Relaxed structures from a DFT study of Mo on Ga's site in InGaAs2 (P-4m2)

They can include metastable forms and reference structures, such as a clean host or a free molecule. Learned potentials proposed many of the starting structures, and made any amorphous part.

A periodic cell (As128Ga63In64Mo, charge +1, net moment 2 μB), relaxed in HSE06:
256
Lattice="-16.6389 0 11.8529 16.6389 0 11.8529 0 16.6389 -11.8529" pbc="T T T"
As -0.008 14.55 -10.259
As -2.09 16.631 -7.52
As 2.079 16.637 -7.542
In -0.006 12.475 -5.93
In -4.172 16.637 -5.918
In 8.331 16.637 -5.918
As 0 6.24 -4.333
As -4.161 10.398 -4.331
As -0.001 10.399 -4.333
As 4.159 10.399 -4.333
As -8.324 14.561 -4.328
As -4.164 14.556 -4.33
As 0.002 14.555 -4.335
As 4.156 14.555 -4.335
As 8.322 14.556 -4.33
Ga -2.076 6.244 -2.962
Ga 2.079 6.249 -2.969
Ga -6.24 10.399 -2.963
Ga -2.082 10.403 -2.966
Ga 2.079 10.405 -2.967
Ga 6.24 10.403 -2.966
Ga -6.244 14.558 -2.96
Ga -2.085 14.563 -2.964
Ga 2.079 14.563 -2.962
Ga 6.244 14.563 -2.965
Ga 10.403 14.558 -2.96
As -2.083 8.323 -1.596
As 2.079 8.324 -1.598
As -6.239 12.478 -1.595
As -2.079 12.483 -1.598
As 2.079 12.483 -1.598
As 6.237 12.483 -1.598
In -4.165 4.165 0.004
In 0.004 4.184 -0.013
In 4.154 4.184 -0.013
In -4.162 8.324 -0.001
In -0.002 8.331 -0.008
In 4.161 8.331 -0.008
In 8.321 8.324 -0.001
In -8.318 12.475 -0.001
In -4.159 12.481 -0.002
In -0.001 12.484 -0.003
In 4.159 12.484 -0.003
In 8.318 12.481 -0.002
In 12.476 12.475 -0.001
In -12.485 16.614 -0.013
In -8.316 16.634 0.004
In 12.474 16.634 0.004
As -4.169 2.08 1.593
As -0.003 2.08 1.615
As 4.161 2.08 1.615
As -8.322 6.24 1.595
As -4.165 6.244 1.595
As -0.008 6.249 1.594
As 4.167 6.249 1.594
As 8.323 6.244 1.595
As -12.479 10.395 1.593
As -8.32 10.397 1.594
As -4.161 10.402 1.594
As -0.002 10.403 1.593
As 4.16 10.403 1.593
As 8.319 10.402 1.594
As 12.478 10.397 1.594
As -12.472 14.55 1.594
As -8.316 14.555 1.595
As -4.159 14.559 1.595
As -0.001 14.559 1.595
As 4.159 14.559 1.595
As 8.317 14.559 1.595
As 12.474 14.555 1.595
Ga 2.079 6.28 2.935
Ga -14.56 14.519 2.935
Ga -6.248 2.08 2.971
Ga -2.121 2.08 2.991
Mo 2.079 2.08 2.963
Ga 6.279 2.08 2.991
Ga -10.401 6.239 2.963
Ga -6.245 6.242 2.965
Ga -2.09 6.25 2.963
Ga 6.249 6.25 2.963
Ga 10.403 6.242 2.965
Ga -10.398 10.395 2.961
Ga -6.24 10.399 2.963
Ga -2.082 10.404 2.961
Ga 2.079 10.407 2.956
Ga 6.241 10.404 2.961
Ga 10.399 10.399 2.963
Ga -10.39 14.549 2.963
Ga 14.549 14.549 2.963
Ga -6.236 14.557 2.965
Ga -2.08 14.56 2.963
Ga 2.079 14.56 2.962
Ga 6.238 14.56 2.963
Ga 10.394 14.557 2.965
As -6.244 4.161 4.333
As -2.09 4.167 4.333
As 2.079 4.162 4.312
As 6.248 4.167 4.333
As -10.4 8.318 4.331
As -6.243 8.32 4.332
As -2.084 8.324 4.331
As 2.079 8.328 4.334
As 6.243 8.324 4.331
As 10.401 8.32 4.332
As -14.56 12.47 4.334
As -10.396 12.474 4.331
As -6.238 12.479 4.332
As -2.081 12.481 4.331
As 2.079 12.48 4.331
As 6.239 12.481 4.331
As 10.396 12.479 4.332
As 14.554 12.474 4.331
As -10.391 16.631 4.333
In -8.325 0 5.929
In -0.026 0.005 5.939
In 4.184 0.005 5.939
In -8.325 4.16 5.929
In -4.172 4.161 5.935
In -0.026 4.155 5.939
In 4.184 4.155 5.939
In 8.331 4.161 5.935
In 12.483 4.16 5.929
In -12.479 8.32 5.924
In -8.322 8.318 5.928
In -4.164 8.322 5.927
In -0.006 8.324 5.923
In 4.164 8.324 5.923
In 8.323 8.322 5.927
In 12.481 8.318 5.928
In 16.638 8.32 5.924
In -12.475 12.475 5.923
In -8.316 12.477 5.927
In -4.158 12.48 5.928
In -0.001 12.478 5.924
In 4.16 12.478 5.924
In 8.317 12.48 5.928
In 12.474 12.477 5.927
As -12.48 2.08 7.519
As -8.324 2.08 7.524
As -4.165 2.08 7.524
As 0 2.08 7.529
As 4.159 2.08 7.529
As 8.323 2.08 7.524
As 12.482 2.08 7.524
As -12.48 6.24 7.52
As -8.324 6.238 7.525
As -4.164 6.242 7.523
As 0.002 6.243 7.518
As 4.156 6.243 7.518
As 8.322 6.242 7.523
As 12.482 6.238 7.525
As -8.319 10.398 7.521
As -4.161 10.4 7.521
As -0.001 10.399 7.52
As 4.159 10.399 7.52
As 8.32 10.4 7.521
As -4.157 14.561 7.525
As 0 14.559 7.52
As 4.159 14.559 7.52
Ga -10.404 2.08 8.889
Ga -6.246 2.08 8.894
Ga -2.09 2.08 8.896
Ga 2.079 2.08 8.9
Ga 6.248 2.08 8.896
Ga 10.404 2.08 8.894
Ga -10.404 6.244 8.891
Ga -6.244 6.241 8.893
Ga -2.085 6.235 8.888
Ga 2.079 6.235 8.891
Ga 6.243 6.235 8.888
Ga 10.403 6.241 8.893
Ga -6.24 10.399 8.89
Ga -2.082 10.395 8.887
Ga 2.079 10.394 8.886
Ga 6.24 10.395 8.887
Ga 2.079 14.55 8.884
Ga -2.076 14.555 8.891
Ga 6.235 14.555 8.891
As -10.396 0.003 10.262
As -6.24 0 10.259
As -2.081 0 10.259
As 2.079 0 10.26
As 6.239 0 10.259
As 10.399 0 10.259
As -14.56 4.159 10.25
As -10.396 4.157 10.262
As -6.24 4.16 10.259
As -2.081 4.159 10.259
As 2.079 4.16 10.26
As 6.239 4.159 10.259
As 10.399 4.16 10.259
As 14.555 4.157 10.262
As -10.397 8.323 10.256
As -6.239 8.32 10.258
As -2.079 8.316 10.255
As 2.079 8.316 10.255
As 6.237 8.316 10.255
As 10.398 8.32 10.258
As -6.241 12.478 10.258
As -2.083 12.476 10.257
As 2.079 12.475 10.255
As 6.242 12.476 10.256
In -0.002 12.467 11.845
In 4.161 12.467 11.845
In 0.004 16.614 11.84
In -4.161 -0.001 11.855
In -0.002 0 11.855
In 4.16 0 11.855
In 8.32 -0.001 11.855
In -8.316 4.165 11.857
In -4.161 4.16 11.855
In -0.002 4.159 11.855
In 4.16 4.159 11.855
In 8.32 4.16 11.855
In -4.159 8.317 11.851
In -0.001 8.315 11.85
In 4.159 8.315 11.85
In 8.318 8.317 11.851
As -8.311 2.08 13.446
As -4.16 2.08 13.448
As -0.001 2.08 13.449
As 4.159 2.08 13.449
As 8.318 2.08 13.448
As -4.159 6.24 13.448
As -0.001 6.239 13.448
As 4.159 6.239 13.448
As -0.002 10.395 13.446
Ga -6.233 2.08 14.824
Ga -2.08 2.08 14.818
Ga 2.079 2.08 14.816
Ga 6.238 2.08 14.818
Ga -2.08 6.239 14.816
Ga 2.079 6.239 14.815
Ga -2.082 10.395 14.814
Ga 2.079 10.391 14.808
As -6.236 -0.001 16.186
As -2.08 0 16.184
As 2.079 0 16.184
As 6.238 0 16.184
As 10.395 -0.001 16.186
As -6.236 4.161 16.186
As -2.08 4.16 16.184
As 2.079 4.16 16.184
As 6.238 4.16 16.184
As -2.081 8.318 16.184
As 2.079 8.318 16.184
In -4.156 0 17.782
In 0 -0.001 17.777
In 4.159 -0.001 17.777
In 0 4.161 17.777
In 4.159 4.161 17.777
As -0.001 2.08 19.372
Ga -2.076 2.08 20.742
Ga 2.079 2.08 20.733
As -2.084 0.003 22.115
As 2.079 0 22.103

A periodic cell (As128Ga63In64Mo, charge +1, net moment 2 μB), relaxed in DD-r2SCAN (8% exact exchange):
256
Lattice="-16.578 0 11.8196 16.578 0 11.8196 0 16.578 -11.8196" pbc="T T T"
As -0.008 14.497 -10.226
As -2.082 16.571 -7.502
As 2.071 16.57 -7.518
In -0.001 8.289 -5.912
In -0.006 12.429 -5.913
In 8.3 16.576 -5.901
As 0 6.217 -4.317
As -4.146 10.36 -4.316
As -0.001 10.361 -4.316
As 4.144 10.361 -4.316
As -8.293 14.507 -4.312
As -4.149 14.503 -4.314
As 0.002 14.5 -4.318
As 4.142 14.5 -4.318
As 8.292 14.503 -4.314
Ga -2.069 6.222 -2.955
Ga 2.072 6.225 -2.961
Ga -6.217 10.361 -2.955
Ga -2.074 10.365 -2.958
Ga 2.072 10.366 -2.959
Ga 6.218 10.365 -2.958
Ga -6.221 14.504 -2.952
Ga -2.078 14.509 -2.955
Ga 2.072 14.509 -2.953
Ga 6.222 14.509 -2.955
Ga 10.365 14.504 -2.952
As -2.076 8.292 -1.596
As 2.072 8.293 -1.597
As -6.216 12.433 -1.594
As -2.071 12.436 -1.597
As 2.072 12.436 -1.597
As 6.215 12.436 -1.597
In -4.15 4.15 0.004
In 0.002 4.17 -0.014
In 4.141 4.17 -0.014
In -4.147 8.293 0
In -0.002 8.301 -0.008
In 4.146 8.301 -0.008
In 8.291 8.293 0
In -8.287 12.429 0
In -4.144 12.435 -0.001
In 0 12.438 -0.002
In 4.144 12.438 -0.002
In 8.288 12.435 -0.001
In 12.431 12.43 0
In -12.437 16.553 -0.014
In -8.285 16.572 0.004
In 12.428 16.572 0.004
As -4.156 2.072 1.592
As -0.009 2.072 1.609
As 4.152 2.072 1.609
As -8.291 6.217 1.594
As -4.15 6.221 1.595
As -0.008 6.226 1.593
As 4.151 6.226 1.593
As 8.293 6.221 1.595
As -12.432 10.357 1.593
As -8.289 10.359 1.594
As -4.145 10.363 1.594
As -0.002 10.365 1.593
As 4.145 10.365 1.593
As 8.289 10.364 1.594
As 12.433 10.359 1.594
As -12.427 14.496 1.593
As -8.285 14.502 1.595
As -4.143 14.505 1.595
As 0 14.506 1.595
As 4.144 14.506 1.595
As 8.287 14.505 1.594
As 12.429 14.502 1.595
Ga 2.071 6.259 2.929
Ga 2.072 10.37 2.947
Ga -14.506 14.464 2.93
Ga -6.226 2.072 2.963
Ga -2.115 2.072 2.981
Mo 2.071 2.072 2.955
Ga -10.362 6.216 2.955
Ga -6.222 6.219 2.957
Ga -2.083 6.226 2.955
Ga 6.226 6.226 2.955
Ga 10.365 6.219 2.957
Ga -10.36 10.357 2.954
Ga -6.217 10.361 2.955
Ga -2.075 10.365 2.953
Ga 6.218 10.366 2.953
Ga 10.361 10.361 2.955
Ga -10.352 14.496 2.955
Ga -6.213 14.504 2.957
Ga -2.072 14.506 2.955
Ga 2.072 14.507 2.954
Ga 6.216 14.506 2.955
Ga 10.356 14.504 2.957
Ga 14.496 14.496 2.955
As -6.221 4.146 4.317
As -2.082 4.152 4.317
As 2.071 4.153 4.301
As 6.225 4.152 4.317
As -10.361 8.287 4.316
As -6.219 8.289 4.317
As -2.077 8.293 4.316
As 2.072 8.3 4.319
As 6.22 8.294 4.315
As 10.363 8.289 4.317
As -14.506 12.423 4.319
As -10.358 12.429 4.315
As -6.215 12.433 4.317
As -2.073 12.435 4.316
As 2.072 12.435 4.316
As 6.217 12.435 4.316
As 10.358 12.433 4.317
As 14.501 12.429 4.315
As -10.353 16.571 4.317
In -8.294 0 5.913
In -4.157 -0.002 5.918
In -0.026 0.002 5.924
In 4.169 0.002 5.924
In -12.434 4.145 5.908
In -8.294 4.144 5.913
In -4.157 4.146 5.918
In -0.026 4.142 5.924
In 4.169 4.142 5.924
In 8.3 4.146 5.918
In 12.438 4.144 5.912
In -12.433 8.289 5.908
In -8.291 8.288 5.912
In -4.149 8.291 5.911
In -0.006 8.294 5.907
In 4.149 8.294 5.907
In 8.292 8.291 5.911
In 12.435 8.288 5.911
In -12.428 12.428 5.907
In -8.285 12.431 5.911
In -4.143 12.434 5.912
In -0.001 12.433 5.908
In 4.145 12.433 5.908
In 8.287 12.434 5.912
In 12.429 12.431 5.911
As -12.434 2.072 7.502
As -8.293 2.072 7.507
As -4.15 2.072 7.507
As 0 2.072 7.511
As 4.143 2.072 7.511
As 8.293 2.072 7.507
As 12.436 2.072 7.507
As -12.434 6.217 7.503
As -8.293 6.215 7.507
As -4.149 6.22 7.506
As 0.001 6.222 7.502
As 4.142 6.222 7.502
As 8.292 6.22 7.505
As 12.436 6.215 7.507
As -8.289 10.36 7.504
As -4.146 10.362 7.504
As -0.001 10.362 7.503
As 4.144 10.362 7.503
As 8.289 10.362 7.504
As -4.142 14.507 7.507
As 0 14.505 7.503
As 4.144 14.505 7.503
Ga -10.366 2.072 8.864
Ga -6.222 2.072 8.869
Ga -2.082 2.072 8.871
Ga 2.072 2.072 8.874
Ga 6.225 2.072 8.871
Ga 10.366 2.072 8.869
Ga -10.366 6.222 8.865
Ga -6.221 6.218 8.868
Ga -2.078 6.213 8.865
Ga 2.072 6.213 8.867
Ga 6.221 6.213 8.865
Ga 10.364 6.218 8.868
Ga -6.217 10.361 8.865
Ga -2.074 10.357 8.862
Ga 2.072 10.356 8.861
Ga 6.218 10.357 8.862
Ga -2.069 14.5 8.865
Ga 2.072 14.497 8.859
Ga 6.212 14.5 8.865
As -10.356 0.002 10.228
As -6.217 0 10.227
As -2.073 0 10.227
As 2.072 0 10.228
As 6.216 0 10.227
As 10.36 0 10.227
As -14.506 4.144 10.219
As -10.356 4.142 10.228
As -6.217 4.145 10.227
As -2.073 4.144 10.227
As 2.072 4.144 10.228
As 6.216 4.144 10.227
As 10.36 4.145 10.226
As 14.5 4.142 10.228
As -10.359 8.292 10.224
As -6.216 8.29 10.226
As -2.071 8.286 10.223
As 2.072 8.286 10.223
As 6.215 8.286 10.223
As 10.36 8.29 10.225
As -6.218 12.433 10.226
As -2.076 12.43 10.224
As 2.072 12.429 10.223
As 6.219 12.43 10.224
In -4.146 -0.001 11.822
In -0.001 0 11.822
In 4.145 0 11.822
In 8.289 -0.001 11.822
In -8.285 4.15 11.824
In -4.146 4.145 11.822
In -0.001 4.144 11.822
In 4.145 4.144 11.822
In 8.289 4.145 11.822
In -4.144 8.287 11.819
In 0 8.284 11.818
In 4.144 8.284 11.817
In 8.288 8.287 11.818
In -0.002 12.422 11.812
In 4.146 12.421 11.812
In 0.002 16.553 11.806
As -8.279 2.072 13.412
As -4.144 2.072 13.414
As 0 2.072 13.415
As 4.144 2.072 13.415
As 8.287 2.072 13.414
As -4.143 6.217 13.414
As 0 6.216 13.415
As 4.144 6.216 13.415
As -0.002 10.357 13.413
Ga -10.32 2.072 14.801
Ga -6.208 2.072 14.783
Ga -2.072 2.072 14.776
Ga 2.072 2.072 14.775
Ga 6.215 2.072 14.776
Ga -2.072 6.216 14.775
Ga 2.072 6.215 14.773
Ga -2.074 10.357 14.773
Ga 2.072 10.352 14.767
As -6.213 -0.001 16.137
As -2.072 0 16.135
As 2.072 0 16.135
As 6.216 0 16.135
As 10.357 -0.001 16.137
As -6.213 4.146 16.137
As -2.072 4.144 16.135
As 2.072 4.144 16.135
As 6.216 4.144 16.135
As -2.073 8.287 16.135
As 2.072 8.287 16.136
In -4.14 0 17.732
In 0 -0.001 17.728
In 4.144 -0.001 17.728
In 0 4.145 17.727
As 0 2.072 19.322
Ga -2.069 2.072 20.683
Ga 2.072 2.072 20.675
As -2.078 0.002 22.048
As 2.072 0 22.038

A periodic cell (As128Ga63In64Mo, charge +1, net moment 2 μB), relaxed in r2SCAN:
256
Lattice="-16.6121 0 11.8449 16.6121 0 11.8449 0 16.6121 -11.8449" pbc="T T T"
As -0.007 14.527 -10.247
As -2.086 16.605 -7.52
As 2.076 16.607 -7.539
In -0.006 12.454 -5.926
In 8.317 16.61 -5.914
As 0 6.229 -4.325
As -4.154 10.382 -4.324
As -0.001 10.382 -4.325
As 4.153 10.382 -4.324
As -8.31 14.537 -4.321
As -4.157 14.533 -4.322
As 0.002 14.53 -4.326
As 4.15 14.53 -4.326
As 8.309 14.533 -4.322
Ga -2.073 6.235 -2.961
Ga 2.076 6.238 -2.966
Ga -6.23 10.383 -2.961
Ga -2.078 10.386 -2.964
Ga 2.076 10.387 -2.965
Ga 6.23 10.386 -2.964
Ga -6.234 14.534 -2.958
Ga -2.082 14.54 -2.961
Ga 2.076 14.539 -2.959
Ga 6.234 14.54 -2.961
Ga 10.386 14.534 -2.958
As -2.08 8.309 -1.6
As 2.076 8.31 -1.601
As -6.229 12.458 -1.598
As -2.076 12.462 -1.601
As 2.076 12.462 -1.601
As 6.228 12.462 -1.601
In -4.159 4.158 0.003
In 0.001 4.176 -0.013
In 4.15 4.176 -0.013
In -4.156 8.31 0
In -0.002 8.317 -0.008
In 4.154 8.317 -0.008
In 8.308 8.31 0
In -8.304 12.455 0
In -4.153 12.461 -0.001
In -0.001 12.463 -0.002
In 4.153 12.464 -0.002
In 8.305 12.461 -0.001
In 12.456 12.455 0
In -12.462 16.589 -0.013
In -8.302 16.607 0.004
In 12.454 16.607 0.004
As -4.165 2.077 1.596
As -0.005 2.077 1.617
As 4.157 2.076 1.617
As -8.308 6.23 1.599
As -4.158 6.233 1.599
As -0.008 6.238 1.598
As 4.159 6.238 1.598
As 8.31 6.234 1.599
As -12.458 10.379 1.598
As -8.306 10.38 1.598
As -4.154 10.385 1.598
As -0.002 10.386 1.597
As 4.154 10.386 1.597
As 8.306 10.385 1.598
As 12.458 10.38 1.598
As -12.453 14.527 1.598
As -8.302 14.531 1.599
As -4.152 14.535 1.599
As 0 14.536 1.599
As 4.152 14.536 1.599
As 8.304 14.535 1.599
As 12.454 14.532 1.599
Ga 2.076 6.271 2.937
Ga -14.536 14.495 2.937
Ga -6.239 2.077 2.969
Ga -2.118 2.077 2.986
Mo 2.076 2.077 2.962
Ga -10.384 6.229 2.961
Ga -6.234 6.231 2.963
Ga -2.087 6.239 2.961
Ga 6.238 6.239 2.962
Ga 10.386 6.231 2.963
Ga -10.381 10.378 2.96
Ga -6.23 10.382 2.962
Ga -2.079 10.387 2.96
Ga 2.076 10.391 2.953
Ga 6.231 10.387 2.96
Ga 10.382 10.383 2.961
Ga -10.374 14.526 2.962
Ga -6.226 14.534 2.963
Ga -2.076 14.536 2.961
Ga 2.076 14.536 2.96
Ga 6.228 14.536 2.961
Ga 10.378 14.534 2.963
Ga 14.526 14.526 2.962
As -6.234 4.154 4.326
As -2.086 4.16 4.325
As 2.076 4.158 4.306
As 6.238 4.16 4.325
As -10.383 8.304 4.324
As -6.232 8.306 4.325
As -2.081 8.31 4.324
As 2.076 8.317 4.327
As 6.233 8.311 4.324
As 10.384 8.307 4.325
As -14.536 12.448 4.327
As -10.379 12.454 4.324
As -6.228 12.458 4.325
As -2.077 12.461 4.324
As 2.076 12.46 4.324
As 6.229 12.461 4.324
As 10.38 12.459 4.325
As 14.531 12.455 4.324
As -10.374 16.605 4.325
In -8.311 0 5.925
In -4.165 -0.002 5.931
In -0.024 0.002 5.936
In 4.176 0.002 5.936
In -12.46 4.154 5.921
In -8.311 4.153 5.925
In -4.165 4.155 5.931
In -0.024 4.151 5.936
In 4.176 4.151 5.936
In 8.317 4.155 5.931
In 12.463 4.153 5.925
In -12.459 8.306 5.921
In -8.308 8.305 5.924
In -4.157 8.308 5.923
In -0.006 8.311 5.919
In 4.158 8.311 5.919
In 8.309 8.308 5.923
In 12.46 8.305 5.924
In 16.611 8.307 5.921
In -12.454 12.454 5.919
In -8.303 12.457 5.923
In -4.152 12.46 5.924
In -0.001 12.458 5.921
In 4.153 12.458 5.921
In 8.304 12.46 5.924
In 12.455 12.457 5.923
As -12.46 2.076 7.519
As -8.309 2.076 7.524
As -4.158 2.077 7.524
As 0 2.077 7.528
As 4.152 2.077 7.528
As 8.31 2.076 7.524
As 12.461 2.076 7.523
As -12.46 6.229 7.52
As -8.31 6.228 7.524
As -4.157 6.232 7.523
As 0.002 6.235 7.519
As 4.15 6.235 7.519
As 8.309 6.233 7.522
As 12.462 6.228 7.524
As -8.306 10.382 7.521
As -4.154 10.383 7.522
As -0.001 10.383 7.521
As 4.153 10.383 7.52
As 8.306 10.384 7.521
As -4.15 14.537 7.524
As 0 14.535 7.52
As 4.152 14.535 7.52
Ga -10.387 2.076 8.882
Ga -6.235 2.076 8.888
Ga -2.085 2.076 8.89
Ga 2.076 2.076 8.893
Ga 6.237 2.076 8.889
Ga 10.387 2.076 8.887
Ga -10.387 6.235 8.884
Ga -6.234 6.231 8.887
Ga -2.082 6.225 8.884
Ga 2.076 6.226 8.886
Ga 6.234 6.225 8.883
Ga 10.386 6.231 8.887
Ga -6.23 10.383 8.884
Ga -2.078 10.379 8.881
Ga 2.076 10.378 8.88
Ga 6.23 10.379 8.881
Ga -2.073 14.53 8.884
Ga 2.076 14.527 8.879
Ga 6.225 14.53 8.884
As -10.377 0.002 10.249
As -6.229 0 10.248
As -2.077 0 10.248
As 2.076 0 10.249
As 6.229 0 10.247
As 10.381 0 10.247
As -14.536 4.152 10.24
As -10.377 4.151 10.249
As -6.229 4.153 10.248
As -2.077 4.152 10.248
As 2.076 4.153 10.249
As 6.229 4.152 10.247
As 10.381 4.153 10.247
As 14.529 4.151 10.248
As -10.38 8.309 10.245
As -6.229 8.307 10.247
As -2.076 8.303 10.244
As 2.076 8.303 10.244
As 6.228 8.303 10.244
As 10.381 8.307 10.246
As -6.231 12.458 10.247
As -2.08 12.456 10.245
As 2.076 12.455 10.244
As 6.232 12.456 10.245
In -4.154 -0.001 11.847
In -0.001 0 11.847
In 4.153 0 11.847
In 8.306 -0.001 11.847
In -8.302 4.158 11.849
In -4.154 4.154 11.847
In -0.001 4.153 11.847
In 4.153 4.153 11.847
In 8.306 4.154 11.847
In -4.153 8.304 11.844
In 0 8.301 11.843
In 4.153 8.301 11.843
In 8.305 8.304 11.844
In -0.002 12.448 11.837
In 4.154 12.448 11.837
In 0.001 16.589 11.832
As -8.296 2.076 13.441
As -4.152 2.076 13.444
As 0 2.076 13.444
As 4.153 2.076 13.444
As 8.304 2.077 13.444
As -4.152 6.23 13.444
As 0 6.229 13.444
As 4.153 6.229 13.444
As -0.002 10.379 13.442
Ga -10.342 2.076 14.831
Ga -6.221 2.076 14.815
Ga -2.076 2.076 14.808
Ga 2.076 2.076 14.806
Ga 6.228 2.076 14.808
Ga -2.076 6.229 14.806
Ga 2.076 6.228 14.805
Ga -2.079 10.378 14.805
Ga 2.076 10.374 14.798
As -6.226 -0.002 16.17
As -2.076 0 16.168
As 2.076 0 16.168
As 6.229 0 16.168
As 10.378 -0.001 16.17
As -6.226 4.154 16.17
As -2.076 4.153 16.168
As 2.076 4.153 16.168
As 6.229 4.153 16.168
As -2.077 8.304 16.169
As 2.076 8.304 16.169
In -4.149 0 17.77
In 0 -0.001 17.766
In 4.152 -0.001 17.766
In 0 4.154 17.765
As 0 2.076 19.364
Ga -2.073 2.076 20.727
Ga 2.076 2.076 20.72
As -2.083 0.002 22.093
As 2.076 0 22.085
